{"compound": "GaZrS3", "space_group": "P3m1", "method": "r²SCAN+rVV10", "V/N [A^3/atom]": 22.5}
{"compound": "Ba2BiNiO6", "space_group": "Fm-3m", "method": "r²SCAN+U", "V/N [A^3/atom]": 13.9}
{"compound": "Ca2CoO4", "space_group": "P2_1/c", "method": "r²SCAN+U", "V/N [A^3/atom]": 13.1}
{"compound": "ordered Ba0.5Ca0.5Mg", "space_group": "P4/mmm", "method": "DFT (r2SCAN)", "V/N [A^3/atom]": 36.4}